First-principles data

Compound & Space group & System & Functional & Remark & Result & experiment \\
\hline
Rh$_{3}$Al intermetallic & P6$_{3}$/mmc, hexagonal & neutral Rh vacancy (VRh), cell size N$_{atoms}$ = 24 & SCAN & - & DOS within ~0.4 eV of E$_{F}$ 0.904 states/eV per atom & - \\
MnP (manganese phosphide) & - & (001) film, ca. 9 Å thick, outermost phosphorus exchanged for tellurium & PW91 & - & DOS within ~0.2 eV of E$_{F}$ 0.626 states/eV per atom; spin polarization P close to the Fermi level -47.23 %; largest on-site spin moment 2.432 μ_B & - \\
Al$_{3}$P$_{2}$As & P3m1, trigonal & substitutional Sb impurity at the As site (SbAs), site fraction 1/4 & r2SCAN+D3(BJ)-ATM & doubtful: it includes the strain energy of another functional's geometry & substitution energy 1.25 eV & - \\
rocksalt cesium fluoride (110) & - & 8.5-Å-thick slab & PBE+D3 & - & valence band maximum below the vacuum level 4.55 eV & - \\
PtS$_{2}$ (platinum disulfide) & P$\bar{3}$m1, trigonal & sheet, 1 monolayer & r2SCAN+rVV10 & - & electron affinity χ 4.64 eV & - \\
FePt (iron platinum) & R$\bar{3}$m, rhombohedral & (11$\bar{2}$0) facet, 8.1-Å-thick slab & DFT (PBEsol) & - & E$_{surf}$ 2.30 J/m^2 & - \\
cubic cadmium telluride (110) & - & 20.6-Å-thick slab & RPBE & - & valence band maximum below the vacuum level 5.13 eV & ionisation energy = 5.78 eV ((110) face, photothreshold) \\
MnCdPI & P3m1 & (11-20) surface, 7.8 Å film & DFT (PBE) & doubtful: the cells may differ in a second way, such as a distortion that only some of them made, so their differences needn't come from the stated change & DOS within ~0.2 eV of E$_{F}$ 0.283 states/eV per atom; spin polarization P close to the Fermi level -9.08 %; largest on-site spin moment 2.799 μ_B & - \\
RbCdBr$_{3}$ (rubidium cadmium bromide) & Pm$\bar{3}$m, cubic & - & DFT (PBEsol) & - & longitudinal sound speed in the polycrystalline material 3.216 km/s; S-wave velocity of the polycrystalline material 1.672 km/s; elastic Debye temperature θ$_{D}$ 174.5 K & - \\
InGaPAs & P3m1 & Zn substituting for In, 1 in 9 & PET-OMat-S+D3(BJ) (machine-learned potential) & - & substitution energy 0.14 eV & - \\
titanium nickel silicide (TiNiSi) & P4/nmm, tetragonal & (100) facet, 3.6-Å-thick slab & DFT-LDA & - & calculated VBM–CBM gap 0.00 eV & - \\
HgSO$_{4}$ (mercuric sulfate) & Pmn2$_{1}$, orthorhombic & (100) facet, 13.1-Å-thick slab & DFT (PBEsol) & - & E$_{surf}$ 0.32 J/m^2 & - \\
GaSBr & Pmmn & I substituting for Br, 1 in 8 & PBE+D3(BJ) & - & cell parameter a 3.568 Å; length of lattice vector b 5.038 Å; lattice constant c 7.861 Å; avg. dopant–NN distance (2 neighbors) 2.726 Å; relative change in mean atomic volume 2.446 % & - \\
4H-zinc selenide (10$\bar{1}$0) & P6$_{3}$mc, hexagonal & 3.4-Å-thick slab & PET-OMat-S (machine-learned potential) & - & E$_{surf}$ 0.23 J/m^2 & ZnSe (F-43m): surface energy = 0.6 J/m² ((110) face, fracture energy, fracture experiments) \\
ZrTa2Si6 & C222 & neutral Zr vacancy, 36-atom cell, from the pure elements & PET-OMat-S (machine-learned potential) & - & E$_{f}$ 3.83 eV & - \\
YSc5N6 & C2/m & (100) surface, 9.7 Å film & DFT (PBE) & - & mean NN distance 2.119 Å; z$_{max}$ − z$_{min}$ of the slab's atomic positions 8.156 Å; shortest interatomic distance 2.013 Å & - \\